DFT results

Calculations on B trapped at a vacancy of N in Ta2N [P-31m] (the lowest of the inequivalent N sites, B next to 6 Ta) with r²SCAN (remark: rough, from a coarse k-mesh) yield a defect relaxation volume of 3.2 Å³.
Calculations on a tin vacancy defect in rutile tin dioxide (spin magnetic moments of 1 and 2 μB in charge states -1 and -2, respectively, metastable in charge state -1) with HSE06 (remark: may be a broken-symmetry spin state; one charge is never the lowest (negative U)) yield an E(−/2−) - E_VBM of 1.65 eV and an E_CBM - E(−/2−) of 1.21 eV.
With HSE06 on r2SCAN geometries, we obtain for an O atom (bonded to 2 In, 1 Ga and 1 Zn at 1.91 to 2.29 Å) in amorphous phase of In-Ga-Zn-O with 3:1:1 cation stoichiometry (pristine structure from quench run 7) (remark: such values missed their lab check; a learned potential made the glass) a ¹⁷O quadrupolar coupling constant C_Q of 3.57 MHz.
With transition-state theory on r2SCAN+rVV10, we obtain for a single Zn adatom at a close-packed step of Al(100) (remark: this method missed its lab check on barriers) a hopping rate per path along the step edge, at its foot, at 25 °C of 460000 s⁻¹, a hopping rate per path along the step edge, at its foot, at 100 °C of 1.2e+07 s⁻¹, a hopping rate per path along the step edge, at its foot, at 250 °C of 4.7e+08 s⁻¹ and a hopping rate per path along the step edge, at its foot, at 400 °C of 3.7e+09 s⁻¹.
Calculations on the second transition state in the aqueous cleavage of the Si-N bond of Si(OSiH3)3-NHSiH3 (a cluster model of silicon oxynitride) by HF with HCl (3 further explicit waters, etchant at 1 mol/L, its parts already together, associative path; at this point: Si-N breaks) with B3LYP-D4/C-PCM yield an internuclear distance of the scissile Si–N bond to the leaving group of 2.502 angstrom and an absolute value of the imaginary frequency of 151 cm⁻¹.
Calculations on the decomposition of surface-bound HCOOH to surface-bound HCOO and H on Mo(110) with 5.3 coadsorbed I atoms per nm² (slab cell with a surface area of 1.12 nm²) with rev-vdW-DF2 (remark: this method missed its lab check on clean surfaces' barriers; the layer rearranges into a higher form than its reference, and a lower one may exist; any barrier to entering the layer is left out) yield a TS energy vs. gas-phase reactant of -0.54 eV.
Calculations on interstitial oxygen close to the interface of o-Hf0.5Zr0.5O2(100) with amorphous SiO2 (interface 2, 0.8 Å into a-SiO2, charge +2: bonded to 1 O + 1 Si, charge -2: bonded to 1 Hf + 2 Si) with HISS (remark: one site in one model; includes a wider rearrangement of the stack; its rebonding leaves an atom further out short of a bond; the same calculation in HSE06 missed its lab check) yield a (+2/+1) charge transition level above the VBM of orthorhombic Hf0.5Zr0.5O2 of 1.90 eV.
With r²SCAN, we obtain for Co at the (114)[1-10] Σ9 STGB of fcc Ir (number of solute atoms per unit GB area = 0.8 nm⁻²) (remark: this method missed its lab check; a lower structure may exist) a min. E_seg, E(most stable segregation site) − E(most stable site in bulk Ir) of -0.22 eV.
Calculations on the reaction O-H* + O-BH2* → (O)2BH* + H2 (later ligand exchange; following O-H* + BH3 → O-BH2* + H2; the grafted B is bonded to one O and one OH of the surface) on amorphous SiO2 with 4.1 OH per nm² (1.45 nm² cell) with transition-state theory on rev-vdW-DF2//r2SCAN+rVV10 (remark: r2SCAN+rVV10 missed its lab check on barriers; one patch of a glass that a learned potential made) yield a log_10 of the elementary rate constant k in s⁻¹ for passage over the barrier at T = 100 °C of 1.4, a log_10 of the elementary rate constant k in s⁻¹ for passage over the barrier at T = 200 °C of 3.8, a log_10 of the elementary rate constant k in s⁻¹ for passage over the barrier at T = 300 °C of 5.4 and a log_10 of the elementary rate constant k in s⁻¹ for passage over the barrier at T = 400 °C of 6.5.
Calculations on the reaction Rh(CH2CHCHCH2)(Cp)* → Rh(Cp)* + CH2CHCHCH2* on Rh(211) precovered with 11.2 H per nm² (slab cell with a surface area of 1.78 nm²) with harmonic transition-state theory on RPBE//rev-vdW-DF2 (remark: may be too fast, as any rise to the separated fragments isn't counted) yield a log10(kf/s⁻¹) at 200 °C of 12.7, a log10(kf/s⁻¹) at 300 °C of 12.9, a log10(kf/s⁻¹) at 400 °C of 13.0 and a log₁₀ of the reaction probability per gas-surface collision at 300 °C, without blocking by the layer of -5.3.
Calculations on electron-impact ion-pair formation from gas-phase Cr(CO)5(PH3) producing Cr(CO)5⁻ and PH3⁺ with ωB97M-V//ωB97X-D3(BJ) (remark: not checked against measurements) yield a thermodynamic threshold (T = 0 K) of 9.35 eV.
With r2SCAN on r2SCAN+rVV10 geometries, we obtain for a C atom (in C6H16N2Ti; bonded to 3 H and C; one of 2 alike) of the adsorbed product of the step O-H* + O-Ti(NEtMe)3* → (O)2Ti(NEtMe)2* + HNEtMe (earlier: Ti(NEtMe)4 binds at O-H and loses NEtMe as HNEtMe) on hydroxylated anatase TiO2(001) at a terminal OH coverage of 4.7 nm⁻² (adsorbate coverage of 0.78 per nm²) (remark: the real surface's full reconstruction is left out; the product may have lower forms) a Bader atomic charge q(C) in the electronic ground state of 0.01 e, a Bader atomic charge q(C) in the core-hole final state, hole charge counted of -1.10 e, a number of electrons gained by the adsorbate on core-hole formation from Bader analysis, which overestimates the charge transfer of 0.15 and a range of initial-state C 1s core-level shifts among like atoms (max − min) of 0.09 eV.
Calculations on the aqueous conversion of [Y(C4H3O6)(H2O)6] (capped square antiprismatic, singlet, ligand bound by 1 alcohol O and 2 carboxyl O, protonated at alcohol O) to [Y(C4H3O6)(H2O)5] (dodecahedral, singlet, ligand bound by 1 alcohol O and 2 carboxyl O, protonated at alcohol O) (balanced by liquid water; ligand, in any protonation state: L-tartrate) with ωB97M-V/SMD//B3LYP-D4 with no outer waters (remark: not checked against measurements) yield a ΔG° at 25 °C of -8.3 kJ/mol.
With rev-vdW-DF2 with HSE06 band edges, we obtain for Au on Li's site in ferroelectric LiNbO3 [R3c] (with the pure elements as reservoirs) (remark: not checked against measurements) a defect formation energy at mid-gap of 5.69 eV and a thermodynamically stable charge state at EF = E_VBM + Eg/2 of 0.00 e.
With ωB97X-D3(BJ), we obtain for the gas-phase abstraction Co(Me-amd)2 + H → Co(CH3NC(CH2)NCH3)(Me-amd) + H2 (Me-amd: N,N'-dimethylacetamidinate) (remark: a ground state's spin is unsure) a ΔrS(298 K, 1 bar) of 19.5 J/(mol K) and a ΔZPVE from reactants to products of -9.8 kJ/mol.
Calculations on Pt on Al's site in Ti2AlN [P63/mmc] with r²SCAN yield a net Bader charge of platinum of -2.66 e, a local magnetic moment on Pt of 0 μ_B, a defect relaxation volume of -0.1 Å³, a shortest platinum-titanium distance of 2.84 angstrom and a shortest platinum-aluminum distance of 2.89 angstrom.
With HISS, we obtain for a silver substitutional on germanium in rutile germanium dioxide (total magnetic moment 1 μB for q = 0 and 2 μB for q = -1) (remark: this method missed its lab check) an E(0/−) - E_VBM of 1.76 eV and an E_CBM - E(0/−) of 3.28 eV.
Calculations on the removal of one surface atom as SiH4(g) on H-saturated Si(111) (one H bonded to each top Si atom) after 3.5 H per nm² has been adsorbed (1.15 nm² slab cell) with RPBE//r2SCAN+rVV10 (remark: not checked against measurements; a rebuilt layer, which a real surface needn't reach; an upper bound) yield a ΔE_removal at the most favorable site found, with any ligands drawn from the surface of 1.35 eV.
With RPBE, we obtain for Zn diffusion along the [1-100] symmetric tilt boundary with a (11-21) boundary plane in hcp Ru (remark: the same calculation in r2SCAN missed its lab check) a Q along [1-100] (formation + migration) of 2.99 eV, a Q along [11-2-6] (formation + migration) of 2.99 eV, an activation energy difference relative to bulk diffusion, along the easiest direction of -1.42 eV and an activation energy in the easiest direction minus the bulk value, plus the segregation energy of -1.97 eV.
Calculations on S at the Ru(0001)/TiN(001) coincidence interface (areal solute density 1/1.01 nm⁻², commensurate 16:11 surface cells, θ = 4.3°, ε(TiN) = 3.1%, -0.2%) with r²SCAN (remark: this method missed its lab check; an idealized interface, with no sites tried inside the TiN) yield a ΔW_sep per solute atom (Rice-Wang), solute on the Ru fracture surface, negative for embrittlement of -2.36 eV and a solute-induced change in work of separation, with the solute on the Ru side after fracture of -0.37 J m-2.
Calculations on an yttrium–vacancy defect pair (Y_Hf–Vac_O) in polar orthorhombic hafnium oxide [Pca2_1] (charge 0, spin 1/2, on the O site with 3 Hf at a mean 2.10 Å, about C1 symmetry, nucleus: Hf with 6 O at 2.02 to 2.22 Å, 3.57 Å from the atom with the most spin) with HSE06 (remark: hardly checked against measurements for such a metal; the electron may be partly the host's own; the orbital term is left out, and may be large; the isotropic part lacks core polarization) yield a ¹⁷⁷Hf A-tensor eigenvalue of smallest magnitude of 58.2 MHz, a ¹⁷⁷Hf principal hyperfine coupling constant (middle by magnitude) of 60.5 MHz and a ¹⁷⁷Hf HFC principal value Aii (greatest in magnitude) of 86.6 MHz.
With PBEsol ΔSCF on r2SCAN+rVV10 geometries, we obtain for a surface Co atom (bonded to 7 Si, and to Ta of the adsorbate; 0.4 Å below the adsorbate-free surface's top heavy atom) beside intact adsorbed TaF5 on clean Si-Co-Si trilayer-terminated CoSi2(111) (adsorbate coverage of 0.91 per nm²) (remark: its lab check passed, but had no case like this; partly dissociated, with a bond stretched by over 18%; its calibration, in a metal, may not carry over) a Co 2p3/2 binding energy (referenced to the Fermi level, calibrated to one measured line) of 778.93 eV.
Calculations on the gas-phase protonolysis TS for AlH(CH3)2 + CH3CH2OH → Al(CH3CH2O)(CH3)2 + H2 (singlet PES) with ωB97X-D3(BJ) yield an absolute value of the imaginary frequency of 1234 cm⁻¹, a r_Al–H (extra reactant–reactant bond) of 1.81 angstrom, a Mayer bond index of the additional Al–H bond joining the two reactants of 0.21 and a Σq_Hirshfeld (atoms of reactant 1) of -0.01 e.
Calculations on a Zn atom (bonded to 4 O; 3.97 Å from the defect) at an O vacancy holding one H (charge -1; as H on metal; the missing O was bonded to 1 In and 2 Zn; nearest metals Zn at 1.8 Å, In at 2.4 Å, Zn at 2.4 Å, In at 3.4 Å and Zn at 3.7 Å) in amorphous In-Zn-O with In:Zn = 1:1 with r²SCAN (remark: not checked against measurements; a learned potential made the glass; it may ionize in a larger cell; metals trap two of the electrons, and in HSE06 such forms are almost never as stable as charge +1; without the cell's charged background, about 0.2 eV higher per unit of positive charge; with the core hole its sign may differ) yield a Zn 1s binding energy shift in the initial-state approximation, relative to the Zn mean in the pristine film of -0.35 eV and a defect-induced initial-state shift in the Zn 1s binding energy of the same atom of 0.10 eV.
Calculations on a shorted capacitor of wurtzite Al0.67Sc0.33N (0001) between Ti-ended TiN(111) electrodes (8 cation planes thick, ordered alloy with zigzag chains of the rarer cation, rock-salt TiN strained to fit the film, single domain, with Mg in place of all the outermost cations at its top interface) with LDA on r2SCAN+rVV10 geometries (remark: not checked against measurements; the electrode is strained by up to 5.6%; an interface reacted; such voltages were far off in lab checks, mostly with the wrong sign) yield a built-in voltage Vbi (top minus bottom electron barrier, D = 0) of 0.22 V.
Calculations on an O vacancy near the interface of HfO2/SiO2 on Si(001) (model 2) (3.1 Å inside the amorphous HfO2 layer from interface 3 (second SiO2/HfO2 boundary), 3 Hf neighbours bonded) with TASK (remark: one site in one model; not converged with the cell's size; the same calculation in HSE06 missed its lab check) yield a Fermi energy relative to the Si VBM at which charge states +1 and 0 are equally stable of 0.92 eV.
Calculations on a Zn atom (neighbours O at 1.97, 2.00, 2.04, 2.11 and 2.13 Å; nearest metal In at 3.10 Å; 2.47 Å from the defect) at interstitial H (charge +1; as a hydroxyl; nearest metals Zn at 2.3 Å, Zn at 2.5 Å, Zn at 2.8 Å, Ga at 3.1 Å and Zn at 3.1 Å) in amorphous In-Ga-Zn oxide (In:Ga:Zn = 3:1:2) with LAK ΔSCF on r2SCAN geometries (remark: not checked against measurements; a learned potential made the glass; without the cell's charged background, about 0.2 eV higher per unit of positive charge) yield a zinc 2p core-level binding energy minus its mean value in the film without defects of -0.22 eV.
With transition-state theory on rev-vdW-DF2 on r2SCAN+rVV10 geometries, we obtain for one Ar atom on free-standing monolayer 1H-WSe2 with two Se vacancies, one in each face and as close as they can be (remark: not checked against measurements; bonds of the sheet break open; new bonds form within the sheet; rough, by a factor of ten or more; no tunnelling) a common logarithm of the passage rate in s⁻¹ through one opening from gas at 1 bar and 25 °C of -88.0 and a common logarithm of the passage rate in s⁻¹ through one opening from gas at 1 bar and 400 °C of -35.6.
With r²SCAN, we obtain for a N3≡Ga• dangling bond near the SiO2/GaN polar-face interfaces (0.7 Å into the GaN from interface 1, the Ga face, (0001), of GaN against SiO2, total charge 0, reaction: Ga-Cl + H2O → Ga-OH + HCl) (remark: one path at one site in one model; only H's modes are counted, with one too many at the saddle; not checked against measurements) a zero-point energy correction to the forward activation energy, with hydrogen of -0.093 eV, a zero-point energy correction to the forward activation energy, with deuterium of -0.066 eV, a ΔE_ZPE,rev (H) of -0.006 eV, a zero-point correction to the reverse barrier with deuterium of -0.004 eV, a zero-point vibrational energy (ZPVE) correction to the energy of reaction, with H of -0.087 eV and a reaction-energy shift from zero-point motion for ²H of -0.062 eV.
Calculations on Fe_5 cluster on 1L-MoSe2 (most stable structure located, not reacted with the substrate) with rev-vdW-DF2 (remark: the same calculation in r2SCAN+rVV10 missed its lab check; rests on an intact structure that is metastable against reacting with the surface; a cluster changed between flat and heaped in this method; the flat form isn't level) yield an energy to remove one atom from the cluster as an isolated adatom of 1.34 eV and an E_3 + E_2 − EN (adsorbed clusters, N the total number of atoms) of 2.61 eV.
Calculations on substitutional V on the Ni site in amorphous Ni50Ta50 (averaged over sites) with PBEsol on r2SCAN geometries (remark: not checked against measurements; a learned potential made the glass; only 2 sites gave a value) yield a substitution energy relative to bulk V and bulk Ni of 0.73 eV.
With HSE06, we obtain for a native oxygen interstitial in monoclinic zirconia (total magnetic moment 1 μB for q = +1 and 0 μB for q = 0) (remark: one charge is never the lowest (negative U)) an E(+/0) - E_VBM of 0.99 eV and an E_CBM - E(+/0) of 4.30 eV.